First-principles data

Compound	Space group	Theory	Result	expt.
niobium monoxide	Pm-3m	r2SCAN	ρ 7.23 g/cm3; decomposition energy ΔEd (compound minus competing phases) -52 meV/atom; atomisation energy per atom 6.83 eV per atom; electronic density of states at the Fermi level N(EF) 0.35 per eV per atom	density = 7.3 g/cm³ (cubic, theoretical density), cohesive energy = 7.3 eV per atom (heat of atomization of crystalline solid)
Na6HfSn2S9	C2/m	r²SCAN+rVV10	ρ 3.76 g/cm3; decomposition energy ΔEd (compound minus competing phases) 6 meV/atom; atomisation energy per atom 3.94 eV per atom	-
Ge3SeS2	Pnma	r²SCAN+rVV10	ρ 4.52 g/cm3; atomisation energy per atom 3.77 eV per atom	-
HfCo2Ni6Pt19Ag6Au2	P-3m1	r2SCAN	ρ 16.58 g/cm3; atomisation energy per atom 5.06 eV per atom; electronic density of states at the Fermi level N(EF) 0.516 per eV per atom	-
Nb3Ag	P4/nmm	r2SCAN	ρ 8.96 g/cm3; decomposition energy ΔEd (compound minus competing phases) 54 meV/atom; atomisation energy per atom 5.49 eV per atom; electronic density of states at the Fermi level N(EF) 0.94 per eV per atom	-
HfTa3Ge2C3	P3m1	r²SCAN+rVV10	ρ 12.42 g/cm3; decomposition energy ΔEd (compound minus competing phases) 52 meV/atom; atomisation energy per atom 7.60 eV per atom; electronic density of states at the Fermi level N(EF) 0.22 per eV per atom	-
SmAlO3	R-3c	r2SCAN	ρ 7.21 g/cm3; decomposition energy ΔEd (compound minus competing phases) -36 meV/atom	SmAlO3 (tetragonal): density = 7.153 g/cm³ (X-ray density, X-ray powder diffraction)
Ba2CeN2	C2/m	r²SCAN+rVV10	ρ 5.84 g/cm3; decomposition energy ΔEd (compound minus competing phases) 36 meV/atom; atomisation energy per atom 4.72 eV per atom; electronic density of states at the Fermi level N(EF) 0.81 per eV per atom	-
NbB	Pnma	r2SCAN	ρ 7.53 g/cm3; decomposition energy ΔEd (compound minus competing phases) 6 meV/atom; atomisation energy per atom 7.13 eV per atom; electronic density of states at the Fermi level N(EF) 0.20 per eV per atom	NbB (Cmcm): density = 7.5 g/cm³ (theoretical (X-ray) density)
Cs2LiSiSe	P-42m	r²SCAN+rVV10	ρ 3.83 g/cm3; decomposition energy ΔEd (compound minus competing phases) 58 meV/atom; atomisation energy per atom 3.00 eV per atom	-
MnRh2ZnSb	P4/nmm	PBEsol	ρ 9.53 g/cm3; electronic density of states at the Fermi level N(EF) 0.49 per eV per atom	-
RbAu5	P6/mmm	r2SCAN	ρ 13.47 g/cm3; atomisation energy per atom 3.19 eV per atom; electronic density of states at the Fermi level N(EF) 0.223 per eV per atom	-
RbAlCl4	Pnma	r²SCAN+rVV10	ρ 2.42 g/cm3; decomposition energy ΔEd (compound minus competing phases) -101 meV/atom; atomisation energy per atom 3.73 eV per atom	-
thallium monosulfide	C2/c	r²SCAN+rVV10	ρ 7.22 g/cm3; decomposition energy ΔEd (compound minus competing phases) 11 meV/atom; atomisation energy per atom 3.03 eV per atom	TlS (tetragonal, I4/mcm): density = 7.61 g/cm³
CsCr6Ge5Te18	P-3m1	r²SCAN+rVV10	ρ 5.14 g/cm3; decomposition energy ΔEd (compound minus competing phases) 57 meV/atom; atomisation energy per atom 3.27 eV per atom; electronic density of states at the Fermi level N(EF) 0.22 per eV per atom	-
MgBeSiC2	P3m1	r2SCAN	ρ 2.99 g/cm3; decomposition energy ΔEd (compound minus competing phases) 59 meV/atom; atomisation energy per atom 5.23 eV per atom	-
MgPt2Al	I4/mmm	r²SCAN+rVV10	ρ 12.53 g/cm3; atomisation energy per atom 5.42 eV per atom; electronic density of states at the Fermi level N(EF) 0.214 per eV per atom	-
NiAs-type platinum monobismuthide	-	r²SCAN-L	ρ 14.23 g/cm3; electronic density of states at the Fermi level N(EF) 0.48 per eV per atom	-
Ni4RuAlTe2	I4/mmm	r2SCAN	ρ 7.36 g/cm3; decomposition energy ΔEd (compound minus competing phases) 89 meV/atom; atomisation energy per atom 4.40 eV per atom; electronic density of states at the Fermi level N(EF) 0.44 per eV per atom	-
VBO4	P3_121	r2SCAN	ρ 2.94 g/cm3; decomposition energy ΔEd (compound minus competing phases) 7 meV/atom; atomisation energy per atom 6.20 eV per atom	-
CsLuSc2Zr2N6	P-3m1	r2SCAN	ρ 6.66 g/cm3; decomposition energy ΔEd (compound minus competing phases) 27 meV/atom; atomisation energy per atom 6.20 eV per atom	-
Ca2MnN3	C2/c	r2SCAN	ρ 3.65 g/cm3; atomisation energy per atom 4.61 eV per atom	-
CdZn3Sb2N6	P2_1	r²SCAN+rVV10	ρ 6.55 g/cm3; decomposition energy ΔEd (compound minus competing phases) 112 meV/atom; atomisation energy per atom 3.35 eV per atom	-
cadmium carbonate	Cmcm	r2SCAN	ρ 4.80 g/cm3; atomisation energy per atom 4.88 eV per atom	CdCO3 (otavite, R-3c): density = 5.0265 g/cm³ (X-ray)
LiInO2	I41/amd	r2SCAN	ρ 5.86 g/cm3; decomposition energy ΔEd (compound minus competing phases) -42 meV/atom; atomisation energy per atom 4.36 eV per atom	-
Zr3Ti3W4Se17S3	P3	r²SCAN+rVV10	ρ 6.25 g/cm3; atomisation energy per atom 5.17 eV per atom; electronic density of states at the Fermi level N(EF) 0.059 per eV per atom	-
Sc3SiB4	Pmmm	r2SCAN	ρ 3.67 g/cm3; decomposition energy ΔEd (compound minus competing phases) 118 meV/atom; atomisation energy per atom 5.97 eV per atom; electronic density of states at the Fermi level N(EF) 0.31 per eV per atom	-
Zr30CoIn4CBi18	P31m	r2SCAN	ρ 9.54 g/cm3; atomisation energy per atom 4.81 eV per atom; electronic density of states at the Fermi level N(EF) 0.362 per eV per atom	-
Fe3Ge	Pm-3m	r2SCAN	ρ 8.11 g/cm3; decomposition energy ΔEd (compound minus competing phases) -17 meV/atom; atomisation energy per atom 4.54 eV per atom; electronic density of states at the Fermi level N(EF) 0.35 per eV per atom	-
GdLuFe15Si15O48	P1	r²SCAN+U	ρ 4.33 g/cm3	-
Ni2CuZn2Si	P4/mmm	r2SCAN	ρ 8.09 g/cm3; decomposition energy ΔEd (compound minus competing phases) 29 meV/atom; atomisation energy per atom 3.77 eV per atom; electronic density of states at the Fermi level N(EF) 0.33 per eV per atom	-
Fe4Pt3Ga	I4/mmm	r2SCAN	ρ 13.29 g/cm3; decomposition energy ΔEd (compound minus competing phases) 39 meV/atom; atomisation energy per atom 5.14 eV per atom; electronic density of states at the Fermi level N(EF) 0.47 per eV per atom	-